Simulation summary

Within optB88-vdW//rev-vdW-DF2, the reaction Ir(CH2CHCHCH2)(Cp)* + O* → Ir(Cp)* + CH2CHCHCH2O* on Ir(211) precovered with 7.7 O per nm² (1.82 nm² surface supercell) (remark: the same calculation in rev-vdW-DF2 missed its lab check on clean surfaces' barriers; the barrier may be too high, as the path starts above the reactants' lowest state; the barrier may be too low, as DFT didn't follow the whole path; DFT didn't follow the whole path) is found to have a transition-state energy relative to the separately adsorbed reactants of 1.75 eV.

Within r2SCAN+rVV10//rev-vdW-DF2, the reaction Cu(hfac)(cod)* + H* → Cu(cod)* + Hhfac* on Al-terminated θ-CuAl2(001) precovered with 13.7 H per nm² (1.83 nm² cell, Hhfac: hexafluoroacetylacetone (enol), cod: 1,5-cyclooctadiene, hfac: hexafluoroacetylacetonate) (remark: the same calculation in rev-vdW-DF2 missed its lab check on clean surfaces' barriers; the surface itself rearranges; the layer rearranges into a higher form than its reference, and a lower one may exist; an adsorbed state may be short-lived; it may split as it lands; may include a further rebuilding of the surface; only an estimate, as no saddle converged) is found to have a transition-state energy relative to the separately adsorbed reactants of 2.32 eV.

Within optB88-vdW//rev-vdW-DF2, the reaction of adsorbed BF with adsorbed H to form adsorbed HF and adsorbed B on rhodium (100) (remark: the same calculation in rev-vdW-DF2 missed its lab check) is found to have a transition-state energy relative to the separately adsorbed reactants of 2.07 eV.

Within optB88-vdW//rev-vdW-DF2, the step TiF₄* + H* -> TiF₃* + HF* on Si-terminated C54 TiSi₂(111) at 17.6 H per nm² precoverage (1.36 nm² surface supercell) (remark: the same calculation in rev-vdW-DF2 missed its lab check on clean surfaces' barriers; the surface itself rearranges; the layer has a lower arrangement that the search missed; the barrier may be too high, as the path starts above the reactants' lowest state; the layer rearranges into a higher form than its reference, and a lower one may exist; the search may have missed a lower arrangement of the layer; may include a further rebuilding of the surface; a lower path, on which other bonds change too, may exist; the barrier may be too low, as DFT didn't follow the whole path) is found to have a transition-state energy relative to the separately adsorbed reactants of 2.94 eV.

the reaction Ni(tmeda)Cl2* + Al* → Ni(tmeda)Cl* + AlCl* on Al/Ni-terminated NiAl(110) precovered with 12.2 Al per nm² (1.64 nm² cell, tmeda: tetramethylethylenediamine) was studied in RPBE//rev-vdW-DF2 (remark: an adsorbed state may be short-lived; it may split as it lands; the surface itself rearranges), where its transition-state energy relative to the separately adsorbed reactants equals 0.45 eV.

the MoO₂Cl₂* + H* → MoO₂Cl* + HCl* step on Si-terminated MoSi₂(112) (tetragonal phase) at 7.3 nm⁻² H precoverage (1.24 nm² surface supercell) was studied in optB88-vdW//rev-vdW-DF2 (remark: the same calculation in rev-vdW-DF2 missed its lab check on clean surfaces' barriers; the surface itself rearranges; the layer rearranges into a higher form than its reference, and a lower one may exist; an adsorbed state may be short-lived; it may split as it lands; the barrier may be far too high, as the path may not begin at the reactant's lowest pose), where its transition-state energy relative to the separately adsorbed reactants equals 2.88 eV.

Within r2SCAN+rVV10//rev-vdW-DF2, the reaction N2H4* + F* → NH2NH* + HF* on Mo(321) precovered with 10.8 F per nm² (1.11 nm² cell) (remark: the same calculation in rev-vdW-DF2 missed its lab check on clean surfaces' barriers; the layer rearranges into a higher form than its reference, and a lower one may exist) is found to have a transition-state energy relative to the separately adsorbed reactants of 1.00 eV.

the reaction HI* + O* → OH* + I* on Si-terminated ZrSi2(021) (axes c < a < b) was studied in r2SCAN+rVV10//rev-vdW-DF2 (remark: the same calculation in rev-vdW-DF2 missed its lab check), where its transition-state energy relative to the separately adsorbed reactants equals 0.25 eV.

the reaction Nb(CH3)3Cl2* + Si* → Nb(CH3)3Cl* + SiCl* on Si-terminated NbSi2(10-12) precovered with 13.7 Si per nm² (1.53 nm² cell) was studied in optB88-vdW//rev-vdW-DF2 (remark: the same calculation in rev-vdW-DF2 missed its lab check on clean surfaces' barriers; an adsorbed state may be short-lived; a ligand has nearly left the adsorbed molecule; the surface itself rearranges; the layer has a lower arrangement that the search missed), where its transition-state energy relative to the separately adsorbed reactants equals 0.97 eV.

Within optB88-vdW//rev-vdW-DF2, Al(N(CH₃)₂)3(ads) + ZrBr₄(ads) → Al(N(CH₃)₂)3Br(ads) + ZrBr₃(ads) on Al-terminated D0₂₃-ZrAl₃(110) (remark: the same calculation in rev-vdW-DF2 missed its lab check) is found to have a transition-state energy relative to the separately adsorbed reactants of 1.28 eV.

CoCl₂* + SiH₃* -> CoCl* + SiH₃Cl* on Co/Si-terminated CoSi₂ (110) was studied in r2SCAN+rVV10//rev-vdW-DF2 (remark: the same calculation in rev-vdW-DF2 missed its lab check; further bonds break past the saddle), where its transition-state energy relative to the separately adsorbed reactants equals 0.87 eV.

the surface reaction Si₃H₈* + Br* ⟶ SiH₃SiH₂SiH₂* + HBr* over Si-terminated Mo₃Si(110) with 7.4 nm⁻² of preadsorbed Br (1.35 nm² surface supercell) was studied in r2SCAN+rVV10//rev-vdW-DF2 (remark: the same calculation in rev-vdW-DF2 missed its lab check on clean surfaces' barriers; it may split as it lands; the barrier may be too high, as the path starts above the reactants' lowest state; the layer rearranges into a higher form than its reference, and a lower one may exist), where its transition-state energy relative to the separately adsorbed reactants equals 2.38 eV.

the reaction SiH4* + Cl* → SiH3* + HCl* on Si-terminated PtSi(011) (axes b < a < c) precovered with 6.3 Cl per nm² (1.58 nm² surface supercell) was studied in RPBE//rev-vdW-DF2 (remark: the layer rearranges into a higher form than its reference, and a lower one may exist; only an estimate, as no saddle converged), where its transition-state energy relative to the separately adsorbed reactants equals 1.34 eV.

Within rev-vdW-DF2, the reaction Ru(EtCp)(dmpd)* + O* → Ru(cyclo[C(CH2CH3)CCHCHCH])(dmpd)* + OH* on Ru(10-15) precovered with 5.9 O per nm² (1.69 nm² cell, dmpd: 2,4-dimethylpentadienyl) (remark: this method missed its lab check on clean surfaces' barriers; the layer rearranges into a higher form than its reference, and a lower one may exist; the barrier may be far too high, as the path may not begin at the reactant's lowest pose; the search may have missed a lower arrangement of the layer) is found to have a transition-state energy relative to the separately adsorbed reactants of 1.68 eV.

the reaction RhCl(CO)2* + Si* → Rh(CO)2* + SiCl* on Si-terminated MnP-type RhSi(011) (axes b < a < c) precovered with 12.6 Si per nm² (1.58 nm² surface supercell) was studied in optB88-vdW//rev-vdW-DF2 (remark: the same calculation in rev-vdW-DF2 missed its lab check on clean surfaces' barriers; the surface itself rearranges; an adsorbed state may be short-lived; it may split as it lands; the search may have missed a lower arrangement of the layer), where its transition-state energy relative to the separately adsorbed reactants equals 0.42 eV.

the conversion of adsorbed CH₂CHCH₂ and adsorbed oxygen into adsorbed CH₂CHCH and adsorbed OH on Pt(111) was studied in rev-vdW-DF2 (remark: this method missed its lab check), where its transition-state energy relative to the separately adsorbed reactants equals 1.51 eV.

Within rev-vdW-DF2, the surface reaction of adsorbed AlH(CH₃)₂I with adsorbed Cu, giving adsorbed Al(CH₃)₂I and CuH, on the mixed Al/Cu-terminated (001) face of η2-CuAl with axes ordered b < c < a (remark: this method missed its lab check; the saddle is only one stage's, and another may be higher; the barrier may be too low, as DFT didn't follow the whole path; DFT didn't follow the whole path) is found to have a transition-state energy relative to the separately adsorbed reactants of 0.20 eV.

the surface reaction NH₃* + O* → NH₂* + OH* on ScSi(010) (setting c < a < b) with a mixed Sc/Si surface termination was studied in r2SCAN+rVV10//rev-vdW-DF2 (remark: the same calculation in rev-vdW-DF2 missed its lab check; a lower minimum lies just before the saddle), where its transition-state energy relative to the separately adsorbed reactants equals 0.37 eV.

the reaction SiCl* + H* → HCl* + Si* on Si/Ti-terminated Ti5Si3(0001) was studied in rev-vdW-DF2 (remark: this method missed its lab check; the program warned about an electronic state; only an estimate, as no saddle converged), where its transition-state energy relative to the separately adsorbed reactants equals 2.27 eV.

the reaction HfCpCl3* + H* → HfCpCl2* + HCl* on Hf/N-terminated HfN(100) was studied in rev-vdW-DF2 (remark: this method missed its lab check; freeing the products takes more than this barrier; only an estimate, as no saddle converged; a reactant or product has no intact minimum), where its transition-state energy relative to the separately adsorbed reactants equals 2.65 eV.

Within optB88-vdW//rev-vdW-DF2, the surface reaction Me-amd(ads) + HCOOH(ads) → HMe-amd(ads) + HCOO(ads) on Co(0001) (HMe-amd: N,N'-dimethylacetamidine, Me-amd: N,N'-dimethylacetamidinate) (remark: the same calculation in rev-vdW-DF2 missed its lab check) is found to have a transition-state energy relative to the separately adsorbed reactants of 0.21 eV.

the reaction TiF4* + Al* → TiF3* + AlF* on Al-terminated γ-TiAl(110) precovered with 17.5 Al per nm² (1.37 nm² surface supercell) was studied in RPBE//rev-vdW-DF2 (remark: the barrier may be too low, as DFT didn't follow the whole path), where its transition-state energy relative to the separately adsorbed reactants equals 0.71 eV.

MoO(NH₂)Cl₃* + H* → MoO(NH₂)Cl₂* + HCl* on the Mo/N-terminated β-Mo₂N(001) surface was studied in r2SCAN+rVV10//rev-vdW-DF2 (remark: the same calculation in rev-vdW-DF2 missed its lab check; a much lower path may exist; the path's real top is probably higher; only an estimate, as no saddle converged), where its transition-state energy relative to the separately adsorbed reactants equals 4.50 eV.

Within r2SCAN+rVV10//rev-vdW-DF2, the reaction RuCl4* + Si* → RuCl3* + SiCl* on Ru/Si-terminated CsCl-type RuSi(110) precovered with 14.4 Si per nm² (0.97 nm² surface supercell) (remark: the same calculation in rev-vdW-DF2 missed its lab check on clean surfaces' barriers; the surface itself rearranges; an adsorbed state may be short-lived; only an estimate, as no saddle converged) is found to have a transition-state energy relative to the separately adsorbed reactants of 2.72 eV.